crystal  symmetry  case  method  remark  result
second transition state in the aqueous cleavage of the Si-C bond of SiF3-CH3 (a cluster model of a low-k organosilicate) by acid hydrolysis with H3O⁺  -  1 further explicit water, etchant at 1 mol/L, associative path; at this point: Si-O forms, Si-C breaks and H transfer  B3LYP-D4/C-PCM  -  length of the Si–C bond to the leaving group 2.002 Å; modulus of the imaginary frequency ωi 1044 cm-1; Si···O distance for the bond being formed 2.896 Å; forming bond–leaving group bond angle 62 degrees
Al2O3/GaN(0001) interface with a nearby nitrogen vacancy  -  1.5 Å into the GaN from interface 1, the Ga face, (0001), of GaN against Al2O3, at a site bonded to 4 Ga  HISS  one site in one model; shallow levels aren't counted; the defect moves or rebonds away from this site; includes a wider rearrangement of the stack  charge state with minimum formation energy at the GaN VBM 3 e; stable charge state at the CBM of GaN -1 e
Si52N56H16 supercell representing Si-rich amorphous SiN:H with 13 at% H  -  reaction Si-N + H2O → Si-OH + H-N of one molecule with one Si-N bond, at one 1.78 Å bond picked for a low transition state, with the attacked Si bonded to 3 N and 1 Si, and the leaving N to 3 Si at angles of 103° and 113° to the bond  rev-vdW-DF2 on r²SCAN+rVV10 geometries  barely checked against measurements; the glass is a bond-switching model; probably about 0.2 eV too low, to judge by coupled cluster on molecules  ΔE‡ (relative to the separated gas molecule and glass) -0.12 eV; barrier height from the molecule's lowest-energy configuration adjacent to the bond 0.43 eV
the gas-phase reaction BiH2Et → BiH3 + C2H4  -  -  CCSD(T)//PBE0-D3(BJ)  not checked against measurements  enthalpy of reaction at 298 K 98.8 kJ/mol
bixbyite In2O3  Ia-3  Cu on In's site, in its lowest form at each charge  HSE06 hybrid DFT  the supercell may bias an open shell's anisotropy; not checked against measurements  lower bound over defect orientations of the formation energy change per unit tensile biaxial strain in the (001) plane, charge -1, Fermi level at VBM 14 meV/%; biaxial strain coefficient of the defect formation energy ((001) plane, tensile positive), highest value over all orientations, charge state -1, Fermi energy at the valence-band edge 42 meV/%; strain derivative of the defect formation energy for uniaxial stress along [110] (tensile strain positive), charge state -1, EF at the VBM, minimum over defect orientations -26 meV/%; formation energy change per unit tensile strain under [110] uniaxial stress, highest value over orientations, q = -1, EF at the valence band maximum 55 meV/%
bare Mo(110)  -  C atom (bonded to 3 H and C) of intact adsorbed acetylacetone (enol), coverage 0.89 per nm²  r²SCAN on r²SCAN+rVV10 geometries  -  Bader effective charge of carbon in the ground state -0.06 e; final-state partial charge on C from Bader analysis, including the charge of the core hole -1.14 e; Bader electrons gained by the adsorbate upon core-hole creation (overestimates the charge transfer) 0.63
β-Si3N4(0001) with 6.0 OH and 6.0 NH per nm²  -  reaction Ru(dmbd)(CO)3 → Ru(dmbd)(CO)2* + CO (Ru(dmbd)(CO)3 = tricarbonyl(2,3-dimethylbutadiene)ruthenium), 1.50 nm² cell  optB88-vdW//r²SCAN+rVV10  not checked against measurements; the slab has a lower form  ΔEr for forming the adsorbed products from the non-interacting reactants 0.51 eV; overall energy change of reaction from isolated reactants to isolated products 0.70 eV; product desorption energy 0.19 eV
Ge-doped W(100) (one substitutional dopant, site 3.1 Å below the surface)  -  -  RPBE on rescaled rev-vdW-DF2 geometries  the same calculation in rev-vdW-DF2 missed its lab check on pure metals  substitutional energy of Ge at the W site (μ_Ge and μ_W from the pure solids) 1.09 eV; seg. energy (ref. like site at depth 4.6 Å, negative favors this site) -0.46 eV
wurtzite AlN  P63mc  O on N's site next to interstitial N, in its lowest form at each charge  DD-r²SCAN  not checked against measurements  lowest eigenvalue of the elastic dipole tensor in charge state 0 (positive for lattice expansion) 7.2 eV; intermediate eigenvalue of the elastic dipole tensor in charge state 0 (positive for lattice expansion) 12.0 eV; largest eigenvalue of the defect force-dipole tensor at charge 0 (positive when the defect expands the lattice) 17.6 eV
Ru(0001), with a quarter layer of O in hcp hollows (2×2)  -  O atom (in CO; bonded to C) of reacted W(CO)6 (split into C5O5W (on Ru) and CO (on Ru)), coverage 0.99 per nm²  RPBE ΔSCF on r²SCAN+rVV10 geometries  its lab check passed, but had no case like this; other products may be lower  O 1s core-level binding energy relative to EF (calibrated against one experimental peak) 531.62 eV
layered La-doped Pca2₁ ZrO2, La on 12.5% of cation sites filling adjacent cation planes ⊥ b in turn, with compensating vacancies on 3.12% of O sites  -  stress-free, Zr28La4O62 cell, single domain, axis 1 the long one and 3 along the polarization as counted from fluorite  GGA-PBEsol  not checked against measurements; linear only in small strains; functionals disagree widely  stress-form piezoelectric constant (e33) -1.10 C/m²
adsorption structure of O3 on bare, non-hydroxylated α-Al2O3(0001)  -  coverage 0.73 per nm², intact  RPBE-D3//r²SCAN+rVV10  -  adsorption energy (negative if bound) -0.96 eV